Calculated properties

HSE06 on r²SCAN geometries run on amorphous Ga-Zn mixed oxide with a molar Ga-to-Zn ratio of 1:1, Ga atom (bonded to 4 O at 1.82 to 1.90 Å) (the lower in coupling of 2 such), defect-free, quenched sample 7 (remark: such values missed their lab check; a learned potential made the glass) finished: quadrupole coupling C_Q of ⁷¹Ga = 22.6 MHz
r2SCAN run on amorphous In-Ga oxide (In:Ga = 1:2), Ga atom (bonded to 4 O; 2.86 Å from the defect) at an O vacancy (charge +2; the missing O was bonded to 2 In and 1 Ga; nearest metals Ga at 2.1 Å, In at 2.2 Å, In at 2.4 Å, Ga at 2.9 Å and Ga at 3.4 Å) (remark: such values missed their lab check; a learned potential made the glass) finished: quadrupole coupling C_Q of ⁷¹Ga = -14.4 MHz, field-gradient asymmetry η = 0.41
r2SCAN run on amorphous oxide with a metal composition of In:Ga:Zn = 1:1:2, Ga atom (neighbours O at 1.81, 1.84 and 1.85 Å; H at 1.69 Å; nearest metal Zn at 2.87 Å; 1.69 Å from the defect) at an O vacancy with one H 3.4 Å away (charge -1; as H on metal; the missing O was bonded to 1 Ga and 3 Zn; the metals nearest to the vacant site are Zn at 1.5 Å, Ga at 1.6 Å, Zn at 2.8 Å, Zn at 3.3 Å and Zn at 3.4 Å) (remark: such values missed their lab check; a learned potential made the glass; metals trap two of the electrons, and in HSE06 such forms are almost never as stable as charge +1; the sign means little, as η is near 1) finished: quadrupole coupling C_Q of ⁷¹Ga = -16.2 MHz, field-gradient asymmetry η = 0.89
HSE06 on r²SCAN geometries run on amorphous-phase Ga2O3, Ga atom (bonded to 5 O and 1 H; to 5 O without the defect; 2.15 Å from the defect) at interstitial H (charge -1; as H on metal; nearest metals Ga at 1.5 Å, Ga at 2.2 Å, Ga at 2.7 Å, Ga at 2.8 Å and Ga at 2.9 Å) (remark: such values missed their lab check; a learned potential made the glass; usually not the lowest form at this charge) finished: quadrupole coupling C_Q of ⁷¹Ga = -12.7 MHz
HSE06 on r²SCAN geometries run on amorphous oxide with a metal composition of In:Ga:Zn = 2:3:1, Ga atom (bonded to 4 O; 2.86 Å from the defect) at an O vacancy holding one H (charge -1; as H on metal; the missing O was bonded to 2 In and 2 Ga; nearest metals In at 1.6 Å, In at 2.1 Å, Ga at 2.2 Å, Ga at 2.3 Å and Zn at 3.4 Å) (remark: such values missed their lab check; a learned potential made the glass; metals trap two of the electrons, and in HSE06 such forms are almost never as stable as charge +1; the sign means little, as η is near 1) finished: quadrupole coupling C_Q of ⁷¹Ga = -15.4 MHz
r2SCAN run on amorphous In-Ga oxide (In:Ga = 1:5), Ga atom (bonded to 5 O; 3.77 Å from the defect) at interstitial H (charge +1; as a hydroxyl; nearest metals Ga at 2.3 Å, Ga at 2.6 Å, Ga at 2.8 Å, Ga at 2.8 Å and Ga at 2.8 Å) (remark: such values missed their lab check; a learned potential made the glass; the sign means little, as η is near 1) finished: quadrupole coupling C_Q of ⁷¹Ga = 21.3 MHz, field-gradient asymmetry η = 0.99
HSE06 on r²SCAN geometries run on amorphous Ga-Zn mixed oxide with a molar Ga-to-Zn ratio of 2:1, Ga atom (bonded to 4 O; 3.74 Å from the defect) at an O vacancy (charge +2; the missing O was bonded to 2 Ga and 1 Zn; nearest metals Ga at 1.9 Å, Ga at 2.0 Å, Zn at 2.0 Å, Zn at 3.2 Å and Ga at 3.3 Å) (remark: such values missed their lab check; a learned potential made the glass; includes a lasting rearrangement of the glass) finished: quadrupole coupling C_Q of ⁷¹Ga = 12.6 MHz
r2SCAN run on amorphous In-Ga oxide (In:Ga = 2:1), Ga atom (bonded to 5 O at 1.88 to 2.06 Å), defect-free, quenched sample 8 (remark: such values missed their lab check; a learned potential made the glass) finished: quadrupole coupling C_Q of ⁷¹Ga = -17.5 MHz, field-gradient asymmetry η = 0.43
r2SCAN run on amorphous oxide with a metal composition of In:Ga:Zn = 1:3:2, Ga atom (bonded to 4 O at 1.81 to 1.92 Å), defect-free, quenched sample 8 (remark: such values missed their lab check; a learned potential made the glass) finished: quadrupole coupling C_Q of ⁷¹Ga = 13.2 MHz, field-gradient asymmetry η = 0.27
LAK on r²SCAN geometries run on amorphous In-Ga-Zn oxide (In:Ga:Zn = 1:4:1), Ga atom (with a share of the trapped electrons; neighbours O at 1.89, 1.90 and 1.93 Å; nearest metal In at 2.76 Å; 2.39 Å from the defect) at interstitial H (charge -1; as a hydroxyl; nearest metals Ga at 2.4 Å, Zn at 2.4 Å, Ga at 2.5 Å, Ga at 2.5 Å and In at 2.8 Å) (remark: such values missed their lab check; a learned potential made the glass; metals trap two of the electrons, and in HSE06 such forms are almost never as stable as charge +1) finished: quadrupole coupling C_Q of ⁷¹Ga = -20.6 MHz, field-gradient asymmetry η = 0.40
HSE06 on r²SCAN geometries run on amorphous oxide with a metal composition of In:Ga:Zn = 3:2:1, Ga atom (bonded to 5 O; 3.84 Å from the defect) at an O vacancy holding two H (charge 0; as two H on metals; the missing O was bonded to 2 In, 1 Ga and 1 Zn; nearest metals Zn at 1.7 Å, Ga at 2.0 Å, In at 2.8 Å, In at 2.8 Å and In at 3.2 Å) (remark: such values missed their lab check; a learned potential made the glass; includes a lasting rearrangement of the glass; the sign means little, as η is near 1) finished: quadrupole coupling C_Q of ⁷¹Ga = -20.3 MHz
r2SCAN run on amorphous oxide with a metal composition of In:Ga:Zn = 3:1:1, Ga atom (bonded to 5 O; 3.67 Å from the defect) at interstitial H (charge -1; as H on metal; nearest metals In at 1.8 Å, In at 2.3 Å, In at 2.7 Å, In at 3.0 Å and Ga at 3.2 Å) (remark: such values missed their lab check; a learned potential made the glass; usually not the lowest form at this charge) finished: quadrupole coupling C_Q of ⁷¹Ga = 6.7 MHz, field-gradient asymmetry η = 0.49
LAK on r²SCAN geometries run on amorphous oxide with a metal composition of In:Ga:Zn = 2:1:3, Ga atom (neighbours O at 1.82, 1.85 and 1.86 Å; H at 1.67 Å; nearest metal Zn at 2.94 Å; 1.67 Å from the defect) at an O vacancy holding one H (charge -1; as H on metal; the missing O was bonded to 1 Ga and 3 Zn; nearest metals Ga at 1.8 Å, Zn at 1.9 Å, Zn at 2.5 Å, Zn at 2.9 Å and Zn at 3.3 Å) (remark: such values missed their lab check; a learned potential made the glass; it may ionize in a larger cell; metals trap two of the electrons, and in HSE06 such forms are almost never as stable as charge +1; the sign means little, as η is near 1) finished: quadrupole coupling C_Q of ⁷¹Ga = -15.3 MHz, field-gradient asymmetry η = 0.93
HSE06 on r²SCAN geometries run on amorphous In-Ga oxide (In:Ga = 1:1), Ga atom (bonded to 4 O at 1.81 to 1.90 Å), defect-free, quenched sample 5 (remark: such values missed their lab check; a learned potential made the glass; the sign means little, as η is near 1) finished: quadrupole coupling C_Q of ⁷¹Ga = -13.8 MHz
HSE06 on r²SCAN geometries run on amorphous In-Ga-Zn oxide (In:Ga:Zn = 1:2:1), Ga atom (bonded to 4 O at 1.81 to 1.88 Å) (the highest in coupling of 3 such), defect-free, quenched sample 6 (remark: such values missed their lab check; a learned potential made the glass) finished: quadrupole coupling C_Q of ⁷¹Ga = 21.6 MHz
r2SCAN run on amorphous Ga-Zn mixed oxide with a molar Ga-to-Zn ratio of 1:2, Ga atom (bonded to 4 O at 1.82 to 1.92 Å), defect-free, quenched sample 3 (remark: such values missed their lab check; a learned potential made the glass) finished: quadrupole coupling C_Q of ⁷¹Ga = 21.5 MHz, field-gradient asymmetry η = 0.17
HSE06 on r²SCAN geometries run on amorphous oxide with a metal composition of In:Ga:Zn = 2:1:2, Ga atom (bonded to 5 O; to 4 O without the defect; 3.36 Å from the defect) at interstitial H (charge -1; as H on metal; nearest metals Ga at 1.7 Å, In at 1.8 Å, Zn at 3.0 Å, In at 3.0 Å and Zn at 3.1 Å) (remark: such values missed their lab check; a learned potential made the glass; usually not the lowest form at this charge; includes a lasting rearrangement of the glass) finished: quadrupole coupling C_Q of ⁷¹Ga = 13.5 MHz
LAK on r²SCAN geometries run on amorphous Ga-Zn oxide (Ga:Zn = 5:1), Ga atom (bonded to 4 O; 3.59 Å from the defect) at an O vacancy holding two H (charge 0; as two H on metals; the missing O was bonded to 3 Ga; nearest metals Ga at 1.7 Å, Ga at 1.9 Å, Ga at 2.1 Å, Zn at 2.9 Å and Ga at 3.0 Å) (remark: such values missed their lab check; a learned potential made the glass) finished: quadrupole coupling C_Q of ⁷¹Ga = 23.2 MHz
r2SCAN run on amorphous Ga-Zn mixed oxide with a molar Ga-to-Zn ratio of 1:5, Ga atom (bonded to 4 O; 3.59 Å from the defect) at interstitial H (charge -1; as H on metal; nearest metals Zn at 1.7 Å, Zn at 1.8 Å, Zn at 2.8 Å, Zn at 3.3 Å and Zn at 3.4 Å) (remark: such values missed their lab check; a learned potential made the glass; usually not the lowest form at this charge) finished: quadrupole coupling C_Q of ⁷¹Ga = 7.8 MHz, field-gradient asymmetry η = 0.34
r2SCAN run on amorphous oxide with a metal composition of In:Ga:Zn = 1:3:6, Ga atom (bonded to 4 O; 3.34 Å from the defect) at an O vacancy (charge +2; the missing O was bonded to 1 In and 3 Zn; nearest metals Zn at 2.0 Å, Zn at 2.0 Å, In at 2.4 Å, Zn at 2.5 Å and Zn at 2.9 Å) (remark: such values missed their lab check; a learned potential made the glass) finished: quadrupole coupling C_Q of ⁷¹Ga = -16.2 MHz, field-gradient asymmetry η = 0.58
r2SCAN run on amorphous In-Ga-Zn oxide (In:Ga:Zn = 1:1:4), Ga atom (neighbours O at 1.83, 1.85 and 1.87 Å; H at 1.61 Å; nearest metal Zn at 3.02 Å; 1.61 Å from the defect) at an O vacancy holding one H (charge +1; as H on metal; the missing O was bonded to 2 Ga and 2 Zn; nearest metals Ga at 1.8 Å, Ga at 1.9 Å, Zn at 2.5 Å, Zn at 2.7 Å and Zn at 3.3 Å) (remark: such values missed their lab check; a learned potential made the glass; includes a lasting rearrangement of the glass) finished: quadrupole coupling C_Q of ⁷¹Ga = 9.8 MHz, field-gradient asymmetry η = 0.63
r2SCAN run on low-density a-InGaZnO4 model with ρ = 5.24 g·cm⁻³, Ga atom (bonded to 5 O; to 4 O without the defect; 3.21 Å from the defect) at an O vacancy (charge +2; the missing O was bonded to 1 In and 2 Ga; nearest metals Ga at 2.0 Å, In at 2.6 Å, Zn at 2.8 Å, Ga at 2.8 Å and Ga at 3.2 Å) (remark: such values missed their lab check; a learned potential made the glass; includes a lasting rearrangement of the glass) finished: quadrupole coupling C_Q of ⁷¹Ga = -13.8 MHz, field-gradient asymmetry η = 0.31
r2SCAN run on amorphous oxide with a metal composition of In:Ga:Zn = 3:1:2, Ga atom (bonded to 4 O; 3.54 Å from the defect) at an O vacancy holding two H (charge +2; as one H on metal and a hydroxyl; the missing O was bonded to 4 In; nearest metals In at 2.1 Å, In at 2.3 Å, In at 2.3 Å, In at 2.6 Å and Ga at 3.5 Å) (remark: such values missed their lab check; a learned potential made the glass) finished: quadrupole coupling C_Q of ⁷¹Ga = 24.1 MHz, field-gradient asymmetry η = 0.16